Computed values

ωB97M-V/SMD//B3LYP-D4 predicts that Hf-O bond scission in HfF$_3$-OSi(OH)$_3$ (Hf silicate cluster model) by H$_2$O$_2$ in water without O-O bond cleavage (3 further explicit waters, etchant at 1 mol/L, a path on which the metal first binds the new group) (remark: this method missed its lab check; includes the metal's uptake of water; the metal may hold too few waters; forms with a further bridge, which can be much lower, were left out) has a TS2 free energy vs. free reactants (2 H transfers, 25 °C) of -43.9 kJ mol⁻¹ and a ΔG‡ for Hf-O bond cleavage via TS3 measured from the separated reactants at 25 °C of -43.0 kJ mol⁻¹.
r²SCAN on HSE06 geometries predicts that interstitial Be neighboring a substitutional Mn impurity at the Ga site in wurtzite GaN (space group P6$_3$mc) (charge +2, spin 2, about Cs symmetry, nucleus: Ga with 4 N at 1.94 to 1.98 Å, 3.22 Å from the atom with the most spin) has a C$_Q$(⁶⁹Ga) of 7.79 MHz and a Voronoi atomic spin population ρ of 0.009 electrons.
r2SCAN predicts that Ni on the Al site at the (112)[1$\bar{1}$0] symmetric tilt grain boundary of θ-CuAl$_2$ (1.21 solute atoms per nm²) (remark: may include another fault beside the boundary; a lower structure may exist) has a shortest Ni-Al contact of 2.32 Å, a shortest Ni-Cu contact of 2.49 Å and an expansion normal to the boundary relative to the clean boundary of 0.02 Å.
PBEsol predicts that antipolar Pbca-HfO$_2$ with 12.5% of the host cations replaced by yttrium and 3.12% of the oxygen sites left vacant to compensate (clamped to the polar phase's (111) plane at +2% biaxial strain, in its own lowest orientation, one quasi-random Hf28Y4O62 cell) (remark: not checked against measurements) has a relative energy (polar Pca2_1 film = 0) of -11.3 meV per formula unit.
r²SCAN ΔSCF on HSE06 geometries gives a Si atom (bonded to 1 H at 1.74 Å and 4 C at 1.89 to 1.95 Å; bonded to the added H; 4.7 Å into the 4H-SiC from the interface) at interstitial H (charge -1; 5.5 Å into the 4H-SiC from the interface) in a stack of SiO$_2$-covered 4H-SiC(1$\bar{1}$00) (remark: atoms' shifts narrowly missed their lab check; one small model of the interface; the frozen core made Si's shifts 12% too large in test molecules) a Si 2p core-level shift relative to the mean binding energy inside defect-free 4H-SiC of -0.66 eV.
r2SCAN predicts that interstitial Co in amorphous Al$_3$O$_3$N (charge +1, mean over cells) (remark: a learned potential made the glass) has a Bader charge of Co at the highest-energy point of the migration path of 0.56 e, a net spin moment at the migration saddle point of 2 μB, a first-neighbor distance of Co at the saddle point for migration of 1.85 Å and a distortion energy of the amorphous matrix at the saddle point for migration of 2.31 eV.
rev-vdW-DF2 predicts that BH$_3$/Pt(111) has an adsorption-induced change in zero-point energy of -0.02 eV, a q$_{ads}$ (Bader) of 0.18 e, an adsorption-induced work function change at a coverage of one adsorbate per 1.29 nm² of -0.27 eV and a harmonic ν$_{max}$ of the adsorbate of 1781 cm⁻¹.
ωB97X-D3(BJ) gives the gas-phase TS for protolytic formation of Sn(CH$_3$)$_3$I from Sn(CH$_3$)$_4$ and HI with release of CH$_4$ (singlet path) a r_H–C (forming bond) of 1.43 Å and a Mayer bond order between the bond-forming H and C atoms of 0.34.
r²SCAN on HSE06 geometries gives a substitutional Zr impurity at the Al site neighboring a substitutional C impurity at the N site in wurtzite AlN (space group P6$_3$mc) (charge +1, spin 1/2, about C3v symmetry, nucleus: Al with 4 N at 1.88 to 1.96 Å, 7.04 Å from the atom with the most spin) (remark: the isotropic part lacks core polarization) a ²⁷Al Fermi contact coupling A$_{iso}$ of 1.06 MHz and a ²⁷Al dipolar hyperfine coupling b (A$_∥$ = a$_{iso}$ + 2b) of 0.45 MHz.
r2SCAN predicts that an O atom (bonded to 2 In and 2 Zn at 1.96 to 2.24 Å) in indium zinc oxide (amorphous, 1 In per 2 Zn) (defect-free, quenched sample 5) (remark: such values missed their lab check; a learned potential made the glass) has a ¹⁷O C_Q of -1.72 MHz and a quadrupole asymmetry parameter η of 0.65.
HSE06 predicts that N_O near the a-HfO$_2$/a-InGa$_3$Zn$_2$O$_8$ interface (0.6 Å into the amorphous InGa3Zn2O8 from interface 1, at a site bonded to 1 Ga + 1 Hf + 1 Zn) (remark: one site in one model; a metastable level; the glass itself may hold the carrier; this method missed its lab check; includes rebonding) has a vertical CTL (0 → -1) referenced to the VBM of a-InGa$_3$Zn$_2$O$_8$ of 3.88 eV, an E$_{relax}$ after vertical transition (0 → -1) of 1.46 eV, a vertical CTL (-1 → 0) referenced to the VBM of a-InGa$_3$Zn$_2$O$_8$ of 0.56 eV, an E$_{relax}$ after vertical transition (-1 → 0) of 1.85 eV and a mass-weighted atomic displacement on charge capture or emission, ΔQ (0/-1) of 13.5 amu^½ Å.
PBEsol predicts that the band of the O-H stretch of weakly hydrogen-bonded OH bonded to Si (the higher in wavenumber of 2 such; 3 modes per cell) at the reacting site before the step O-H* + Hf(OMe)4 → O-Hf(OMe)3* + MeOH on hydroxylated α-cristobalite SiO$_2$(101) (single silanols, 4.9 OH/nm²) (1.6 nm² cell) (remark: not checked against measurements) has an infrared intensity per cell for polarization perpendicular to the surface of 4.0 km/mol.
r²SCAN molecular dynamics predicts that the recoil ejection of SiH from the surface of silicon (100) (clean p(2×2) asymmetric-dimer starting surface, HBr uptake 0.8 nm⁻²) (kick along the outward normal to the group SiH as a whole, which has 3 Si-Si bonds to the surface and whose Si lies 2.02 Å below the highest atom, 1.18 nm² cell at 0 K, one trajectory after a recoil of 8.174 eV) has a force on the SiH group directed back towards the surface at 100.93 fs of 0.43 eV/Å, a force on the SiH group directed back towards the surface at 127.48 fs of 0.38 eV/Å, a force on the SiH group directed back towards the surface at 161.19 fs of 0.12 eV/Å, a force on the SiH group directed back towards the surface at 198.42 fs of 0.39 eV/Å and a force on the SiH group directed back towards the surface at 260.73 fs of 0.13 eV/Å.
binary-encounter-Bethe (BEB) theory on G0W0 levels//ωB97X-D3(BJ) predicts that gaseous TiCl2(NH2) (name: amidodichlorotitanium) (remark: not checked against measurements) has a total electron ionization cross section at 70 eV of 13.3 Å², a total electron ionization cross section at 100 eV of 12.9 Å², a total electron ionization cross section at 200 eV of 10.2 Å², a total electron ionization cross section at 500 eV of 5.98 Å² and a total electron ionization cross section at 1000 eV of 3.62 Å².
HSE06 predicts that a near-interface O vacancy complexed with 2 H atoms at a-Al$_2$O$_3$/β-Ga$_2$O$_3$($\bar{2}$01) (3.3 Å into the β-Ga2O3 from interface 1) (remark: one site in one model) has a net spin moment, q = +1 of 1 μB and a peak single-atom spin from Hirshfeld population analysis, on Ga, in the +1 charge state of 0.21 μB.
ωB97X-D3(BJ) gives the transition state of the gas-phase protolysis TaH3Cp2 + CH3OH → TaH3(CH3O)Cp + CpH (singlet path) a modulus of the imaginary frequency ω‡ of 1048 cm⁻¹ and a Σq_Hirshfeld (atoms of reactant 1) of -0.04 e.
r²SCAN on HSE06 geometries predicts that a substitutional vanadium impurity at the Si site in 4H-SiC (4H polytype, charge 0, spin 1/2, on the quasi-cubic site of Si, about Cs symmetry, nucleus: C with 3 Si at 1.87 to 1.88 Å and 1 V at 1.99 Å, 1.99 Å from the atom with the most spin) has a Voronoi atomic spin population ρ of -0.007 electrons.
r2SCAN gives a substitutional Li impurity at the Be site in bromellite (BeO) (net spin 2 μB at charge +1 and 1 μB at charge 0) (remark: one charge would lose its carrier to a band; depends on the cell's size; this method missed its lab check) a (+1/0) thermodynamic transition level above the valence band edge of -0.17 eV and a (+1/0) thermodynamic transition level below the conduction band edge of 8.73 eV.
binary-encounter-Bethe (BEB) theory on G0W0 levels//ωB97X-D3(BJ) predicts that gaseous CH2 (name: methylene) (remark: not checked against measurements) has a Maxwellian electron-impact ionization rate coefficient at T$_e$ = 2 eV of 7.1e-17 m³/s, a Maxwellian electron-impact ionization rate coefficient at T$_e$ = 3 eV of 5.9e-16 m³/s, a Maxwellian electron-impact ionization rate coefficient at T$_e$ = 5 eV of 3.9e-15 m³/s and a Maxwellian electron-impact ionization rate coefficient at T$_e$ = 10 eV of 2e-14 m³/s.
r²SCAN+rVV10 + harmonic transition-state theory on rescaled r²SCAN geometries and vibrations gives H migration by the interstitial mechanism in Ta (space group P42/mnm) (no tunneling, in the fastest direction, nearly isotropic, under 1 bar of H2, as if the solution stayed dilute and no compound formed) (remark: the same calculation in r2SCAN missed its lab check on activation energies; beyond the dilute limit, so only a formal value) a log10 permeability in atoms/(m·s) at 100 °C of 20.6, a log10 permeability in atoms/(m·s) at 400 °C of 19.8 and a log10 permeability in atoms/(m·s) at 800 °C of 19.4.
transition-state theory with Eckart tunneling on ωB97M-V//ωB97X-D3(BJ) gives the gas-phase reaction PtF$_6$ + CH$_3$SH → Pt(CH$_3$S)F$_5$ + HF (remark: this method missed its lab check on rates; in ωB97M-V at 300 °C it's limited by collisions, so only an upper bound; one step's saddle wasn't found in DFT; overstated, as the saddle lies below the reactants; strong spin-orbit coupling is left out) a log10 of the per-collision reaction probability at 100 °C in the high-pressure limit of 0.0, a log10 of the per-collision reaction probability at 200 °C in the high-pressure limit of 0.0, a log10 of the per-collision reaction probability at 300 °C in the high-pressure limit of 0.0 and a log10 of the per-collision reaction probability at 400 °C in the high-pressure limit of 0.0.
r²SCAN+rVV10 gives the etch step (*Ge)(*GeH)2GeH + Br2(g) → (*Ge)(*GeH)GeHBr + *GeHBr (Br2 breaking the Ge-Ge chain bond) on Ge(110):H (1 H per top Ge) (1.36 nm² cell) (remark: not checked against measurements) an energy of the product state with respect to the non-interacting reactants of -1.17 eV and a reaction energy from separated reactants to product at the most favorable site found of -1.56 eV.
RPBE//r²SCAN+rVV10 gives the etch step *CoCl + *Cl → CoCl2(g) (the Co is an adatom, and takes Cl from the terrace) on Cl-covered Co(0001) (4.8 Cl atoms per nm² on the terrace) (0.84 nm² cell) (remark: not checked against measurements; a lower path may exist; the saddle may be that of another motion) an E$_a$ of 0.22 eV and a reverse activation energy from the adsorbed products of 0.13 eV.
r²SCAN on r²SCAN+rVV10 geometries gives a surface O atom (bonded to H and Sn, and to Zn of the adsorbate; donating an H bond to O; 0.1 Å above the adsorbate-free surface's top heavy atom) beside the adsorbed product of the step O-ZnEt* + H2O → O-Zn(OH)* + C2H6 (earlier: ZnEt2 binds at O-H and loses Et as C2H6) on hydroxylated rutile SnO2(110), with 4.7 terminal OH and 4.7 bridging OH per nm² (coverage 0.78 per nm²) (remark: the product may have lower forms) a ground-state QTAIM charge of O of -1.27 e and a Bader charge on core-ionised O, counting the hole's positive charge of -0.80 e.